Computed values

Formula, Case, Method, Remark, Result
an isolated pair of neutral Ni and Sr atoms, "lowest electronic state found, head-on collision, by centre-of-mass energy", scalar-relativistic ωB97M-V, not checked against measurements, closest-approach distance at 1 eV 1.844 angstrom; closest-approach distance at 3 eV 1.684 angstrom; closest-approach distance at 10 eV 1.470 angstrom; closest-approach distance at 30 eV 1.257 angstrom; closest-approach distance at 100 eV 1.010 angstrom; closest-approach distance at 300 eV 0.801 angstrom
single gas-phase pair of neutral Pd and Lu atoms, "lowest electronic state found, head-on collision, by centre-of-mass energy", scalar-relativistic PBE0, not checked against measurements, closest-approach distance at 1 eV 1.800 angstrom; closest-approach distance at 3 eV 1.730 angstrom; closest-approach distance at 10 eV 1.587 angstrom; closest-approach distance at 30 eV 1.400 angstrom; closest-approach distance at 100 eV 1.159 angstrom; closest-approach distance at 300 eV 0.938 angstrom
single gas-phase pair of neutral Ca and Zn atoms, "lowest electronic state found, head-on collision, by centre-of-mass energy", scalar-relativistic LDA, not checked against measurements, closest-approach distance at 1 eV 2.345 angstrom; closest-approach distance at 3 eV 1.975 angstrom; closest-approach distance at 10 eV 1.562 angstrom; closest-approach distance at 30 eV 1.253 angstrom; closest-approach distance at 100 eV 0.962 angstrom; closest-approach distance at 300 eV 0.719 angstrom
single gas-phase pair of neutral Tc and Hf atoms, "lowest electronic state found, head-on collision, by centre-of-mass energy", scalar-relativistic PBE0, not checked against measurements, closest-approach distance at 300 eV 0.929 angstrom; closest-approach distance at 1000 eV 0.705 angstrom; closest-approach distance at 3000 eV 0.521 angstrom
single gas-phase pair of neutral Cr and Ir atoms, "lowest electronic state found, head-on collision, by centre-of-mass energy", scalar-relativistic MP2, "not checked against measurements; lacks spin-orbit coupling, which matters here; far from CCSD(T), as second order isn't enough", closest-approach distance at 1 eV 1.539 angstrom; closest-approach distance at 3 eV 1.506 angstrom; closest-approach distance at 10 eV 1.401 angstrom; closest-approach distance at 30 eV 1.257 angstrom
single gas-phase pair of neutral F and Co atoms, "lowest electronic state found, head-on collision, by centre-of-mass energy", scalar-relativistic r2SCAN, not checked against measurements; r2SCAN's free Co atom has a configuration that isn't the lowest in CCSD(T), closest-approach distance at 1 eV 1.291 angstrom; closest-approach distance at 3 eV 1.245 angstrom; closest-approach distance at 10 eV 1.138 angstrom; closest-approach distance at 30 eV 0.983 angstrom; closest-approach distance at 100 eV 0.763 angstrom
single gas-phase pair of neutral Cl and Os atoms, "lowest electronic state found, head-on collision, by centre-of-mass energy", scalar-relativistic PBE0, not checked against measurements, closest-approach distance at 300 eV 0.829 angstrom; closest-approach distance at 1000 eV 0.595 angstrom; closest-approach distance at 3000 eV 0.4209 angstrom
single gas-phase pair of neutral Rb and Lu atoms, "lowest electronic state found, head-on collision, by centre-of-mass energy", scalar-relativistic MP2, not checked against measurements, closest-approach distance at 1000 eV 0.683 angstrom; closest-approach distance at 3000 eV 0.505 angstrom
single gas-phase pair of neutral O and Sb atoms, "lowest electronic state found, head-on collision, by centre-of-mass energy", scalar-relativistic r2SCAN, not checked against measurements, closest-approach distance at 1 eV 1.449 angstrom; closest-approach distance at 3 eV 1.405 angstrom; closest-approach distance at 10 eV 1.301 angstrom; closest-approach distance at 30 eV 1.148 angstrom; closest-approach distance at 100 eV 0.917 angstrom; closest-approach distance at 300 eV 0.684 angstrom
single gas-phase pair of neutral P and Fe atoms, "lowest electronic state found, head-on collision, by centre-of-mass energy", scalar-relativistic Hartree-Fock, not checked against measurements, closest-approach distance at 1 eV 1.997 angstrom; closest-approach distance at 3 eV 1.765 angstrom; closest-approach distance at 10 eV 1.461 angstrom; closest-approach distance at 30 eV 1.176 angstrom; closest-approach distance at 100 eV 0.900 angstrom; closest-approach distance at 300 eV 0.685 angstrom
single gas-phase pair of neutral Ti and Ru atoms, "lowest electronic state found, head-on collision, by centre-of-mass energy", scalar-relativistic CCSD(T), not checked against measurements, closest-approach distance at 30 eV 1.200 angstrom; closest-approach distance at 100 eV 0.995 angstrom; closest-approach distance at 300 eV 0.797 angstrom; closest-approach distance at 1000 eV 0.588 angstrom; closest-approach distance at 3000 eV 0.4046 angstrom
an isolated pair of neutral B and Zn atoms, "lowest electronic state found, head-on collision, by centre-of-mass energy", scalar-relativistic MP2, not checked against measurements, closest-approach distance at 1000 eV 0.3272 angstrom; closest-approach distance at 3000 eV 0.2006 angstrom